Calculated properties

When Na4PbGe2Te6 (space group C2) is calculated with r²SCAN+rVV10, the electron effective mass at 6° from the normal to the ab plane is 0.84 mₑ and the m_e* perpendicular to that axis is 0.42 mₑ.
We ran r²SCAN+rVV10 on C17H15N3S2 (space group P-1) and found that its effective electron mass at 16° to the b* axis is 2.3 mₑ, its electron effective mass at 20° from the a axis is 8.4 mₑ and its electron effective mass at 16° from the normal to the ab plane is 22 mₑ.